Simulation summary

- praseodymium osmium carbide PrOsC2 in #38: PBEsol, Reuss's bound at 300 K Reuss-averaged bulk modulus at 300 K (PBEsol) 151 GPa
- potassium iridium germanide KIr2Ge2 in #139: r2SCAN net spin moment 0.00 μB/atom
- LiNbO3-type ZnTiO3: HSE06 calculated direct band gap 4.64 eV; vs experimental value: ZnTiO3 (R-3): band gap 3.06 eV
- Ti2O3F in #123: r2SCAN+rVV10, from the optical spectrum free-carrier plasma frequency ωp 4.06 eV
- NaBO2 in P21/c: PBEsol mass density 2.44 g/cm^3; vs experimental value: NaBO2 (hexagonal, R-3c): density 2.464 g/cm³
- indium vanadium oxide In2VO5 in #62: r2SCAN mass density 6.40 g/cm^3, energy above the lowest-energy combination of other phases 9 meV atom⁻¹, atomization energy per atom 5.10 eV atom⁻¹, DOS at the Fermi level 0.28 per eV per atom; vs experimental value: density 6.52 g/cm³ (single crystal, measured density)
- KOCN in #160: r2SCAN volume per atom 19.8 Å³/atom
- sodium copper silicide NaCu2Si in #166: PBEsol room-temperature resistivity 10.3 μΩ cm
- Sr(SeCN)2 in #15: r2SCAN+rVV10 volume per atom 20.2 Å³/atom
- cesium scandium tin oxide CsScSn2O6 in #162: r2SCAN+rVV10 pressure coefficient of the mean refractive index 8.65 10⁻³ per GPa, maximum stress-optic coefficient 16.2 per TPa, maximum M2 (longitudinal acoustic mode) 9.57 10⁻¹⁵ s³/kg, highest value of the Brillouin figure n⁷p²/(ρv) 136.3 10⁻⁹ m² s/kg
- B1 SrTe: r2SCAN+rVV10 net spin moment 0.00 μB/atom
- NaZn2BO4 in #31: r2SCAN volume per atom 10.2 Å³/atom
- barium molybdenum nitride BaMo2N4 in #182: r2SCAN, from the optical spectrum free-carrier plasma frequency ωp 2.02 eV
- geikielite (MgTiO3): DD-r2SCANH DD-r²SCANH Eg(min. direct) − Eg(fundamental) 0.02 eV
- Li5P in R3m: r2SCAN net spin moment 0.00 μB/atom
- Cd2SbI in #92: r2SCAN+rVV10 conduction-band effective mass 0.14 mₑ
- magnesium iridium hydride Mg2IrH3 in #69: PBEsol volume per atom 11.0 Å³/atom
- (H3O)LiSeO4 in #1: r2SCAN volume per atom 11.2 Å³/atom
- cesium niobium tin iodide Cs2Nb3Sn5I in #166: r2SCAN volume per atom 37.1 Å³/atom
- monoclinic double perovskite Sr2YNbO6: r2SCAN (remark: without LO-TO splitting) highest Γ-point phonon frequency 780 1/cm
- potassium iridium sulfide KIrS2 in #194, temperature: 300: Boltzmann equation in PET-MAD, on a structure that the potential relaxed and DFT didn't average κL at 300 K (MLIP, BTE) 15.92 W m⁻¹ K⁻¹, largest principal value of the lattice thermal conductivity tensor at 300 K (machine learning interatomic potential, phonon BTE) 22.23 W m⁻¹ K⁻¹, lattice thermal conductivity along the least conductive direction at 300 K (BTE, machine-learned potential) 3.29 W m⁻¹ K⁻¹, ratio of maximum to minimum directional lattice thermal conductivity at 300 K from the Boltzmann transport equation with a machine learning interatomic potential 6.75, MLIP-BTE average κ_lat at 300 K with no isotope scattering 16.19 W m⁻¹ K⁻¹, average phonon broadening relative to mode frequency at 300 K from the BTE with a machine-learning force field 0.9 %
- KAsP2O8 in #147: r2SCAN calculated Kane energy at the minimum direct band gap 0.04 eV
- thallium barium selenide Tl2BaSe2 in #164: r2SCAN+rVV10 avg. intralayer hole eff. mass 0.46 mₑ
- TlIBrF in #11: rev-vdW-DF2 net spin moment 0.00 μB/atom
- cubic K2Sn2O3: r2SCAN+rVV10 electron effective mass for density of states calculations 2.46 mₑ, electron effective mass in the lightest direction 0.91 mₑ, effective electron mass mn* in the direction of largest mass 0.91 mₑ, vertical energy gap from the conduction band edge to the next band up 0.21 eV, density of states effective mass of holes mdh 0.24 mₑ, hole effective mass in the lightest direction 0.25 mₑ
- CsTlWO4 in C2/m: r2SCAN mass density 6.51 g/cm^3, atomization energy per atom 5.22 eV atom⁻¹
- calcite-type MgCO3: HSE06 calculated direct band gap 7.69 eV
- NaSnP in R3m: r2SCAN+rVV10, harmonic softest optical mode frequency at the Γ point (r2SCAN, negative for an unstable mode) 103 1/cm, highest Γ-point phonon frequency without LO-TO splitting (r2SCAN) 314 1/cm, min. cell-doubling phonon freq. (r2SCAN, imaginary as negative) 17 1/cm, r2SCAN imaginary soft-mode frequency (most negative value, 0 if none) 0 1/cm, ω_max (r2SCAN) 326 1/cm, average phonon frequency (r2SCAN) 163 1/cm
- lithium thallium yttrium chloride LiTl2YCl6 in #148: r2SCAN+rVV10 E_form -2.02 eV atom⁻¹
- ordered Mg0.75Cd0.25 in #139: r2SCAN, for the best-conducting or the mean polarisation ħω_p of the lowest plasmon (most conductive polarisation or polarisation average) 10.49 eV
- TaAs2S2 in #160: r2SCAN+D3 E_form -0.70 eV atom⁻¹
- Ba2DyTaO6 in I4/m, temperature: 800: PET-OMat, by heating in classical dynamics lowest temperature at which the thermally averaged structure changes symmetry on heating in MD with a foundation-model potential 75 K